DFT results

According to r²SCAN+D3(BJ)-ATM, monoclinic aluminium arsenate (AlAsO4) in P2/c has a calculated band gap of 3.5 eV. At the r2SCAN level, tetragonal CaRh2Zn2B in P4/mmm shows a calculated band gap of 0.0 eV. At the HSE06 level, monoclinic Be2Zn4S2TeSe3 in C2 shows a calculated band gap of 2.8 eV. At the PBEsol level, orthorhombic ordered YAs0.25Sb0.75 in Cmmm shows a calculated band gap of 0.0 eV. At the rSCAN level, Cs5K3S2Se2 in Cm shows a calculated band gap of 2.2 eV. At the HSE06 level, Mg2Pd3In in R-3m shows a calculated band gap of 0.0 eV. At the HSE06 level, tetragonal lead(IV) sulfide (PbS2) in I4/mcm shows a calculated band gap of 0.6 eV. According to r²SCAN+D4, orthorhombic lithium hydrogen sulfide (LiHS) in Ama2 has a calculated band gap of 3.9 eV. According to LDA, trigonal CdHg3Zn4Se8 in P3m1 has a calculated band gap of 0.0 eV. According to SCAN0, monoclinic GaSb2BP4 in Pm has a calculated band gap of 2.2 eV. According to HSE06, orthorhombic Ta2PtPd in Cmmm has a calculated band gap of 0.0 eV. At the PBEsol+DMFT level, rhombohedral FePtO3 in R-3 (remark: not the ground state) shows a calculated band gap of 0.9 eV. Experimentally, Cu2ZnSiS4 (Pmn21) has a band gap of 3.04 eV (orthorhombic, wurtzite-derived). According to DD-RSH-CAM, orthorhombic copper zinc silicon sulfide (Cu2ZnSiS4) in Pmn2_1 has a calculated band gap of 3.3 eV. At the r2SCAN level, orthorhombic NbMo2 in Cmmm shows a calculated band gap of 0.0 eV. According to HSE06, monoclinic Ti7MnGe4 in C2/m ((001) plane strained biaxially by +0.8%) has a calculated band gap of 0.0 eV. In experiments on unstrained CdTe (zincblende, F-43m), the band gap is 1.43 eV (298 K). According to r²SCAN+SOC, zinc-blende cadmium telluride (+4.5% shear deformation between [001] and [110]) has a calculated band gap of 0.8 eV. According to HSEsol+SOC, rhombohedral Ta2NbMo3 in R-3m has a calculated band gap of 0.0 eV. At the rSCAN level, orthorhombic ZrMo3CN3 in Amm2 shows a calculated band gap of 0.0 eV. At the DSH level, monoclinic In3GaP3As in Cm shows a calculated band gap of 1.2 eV. According to DD-r²SCANH+SOC, Cd4MgZnSe5Te in Cm has a calculated band gap of 2.0 eV. At the PBEsol+D3(BJ) level, BeZnTe2 in R3m shows a calculated band gap of 1.6 eV. According to B1WC, monoclinic CsRbThGeS4 in P2/m has a calculated band gap of 2.5 eV. At the DD-r²SCANH level, LaBiO2Se in P21/m (+3% uniaxial strain along [001], other dimensions held) shows a calculated band gap of 3.3 eV. At the r2SCAN level, orthorhombic ordered Hf0.75Ti0.25C in Cmmm shows a calculated band gap of 0.0 eV. At the HSE06 level, rhombohedral Na2PbGeCl6 in R3 shows a calculated band gap of 4.6 eV. At the M11-L level, BaCaBiBr in R-3m shows a calculated band gap of 2.0 eV. At the r²SCANh level, Cs2NaIrCl6 in Fm-3m shows a calculated band gap of 2.8 eV. At the HSE06 level, rhombohedral Sc2Rh3Ge in R-3m shows a calculated band gap of 0.0 eV. According to HSE06, tetragonal Hf2Au2CuZnAl2 in P-4m2 has a calculated band gap of 0.0 eV. At the DD-RSH-CAM level, rhombohedral Ca2PtSe in R-3m shows a calculated band gap of 1.5 eV. At the HSE06 level, tetragonal MgNbGa2 in P4/mmm (same cell size and shape as MgZrGa2) shows a calculated band gap of 0.0 eV. At the HISS level, orthorhombic Ag2CdSiSe2Te2 in Fmm2 shows a calculated band gap of 1.3 eV.